With DFT (PBE), we obtain for Tl2AgTiF6 (Fm-3m) (+1% (001) biaxial strain) an energy relative to the unstrained cell of -0.130 meV/atom and a mean in-plane stress, positive in tension of 0.316 GPa.
Calculations on NbMoCN (R3m) (-2% (0001) biaxial strain) with PET-OMat-S (machine-learned potential) yield an energy relative to the unstrained cell of 13.00 meV/atom and a mean in-plane stress, positive in tension of -9.673 GPa.
Calculations on MgGeN2 (P3m1) (+1.5% axial strain in the [0001] direction) with DFT (r2SCAN) yield an energy relative to the unstrained cell of 2.147 meV/atom and a uniaxial stress, positive in tension of 4.016 GPa.
Calculations on a sheet of GaSbSe2Te (+1.5% biaxial strain in its plane) with PET-MAD-S 1.6 (machine-learned potential) yield an energy relative to the unstrained cell of 3.456 meV/atom and a mean in-plane stress, positive in tension of 1.345 N/m.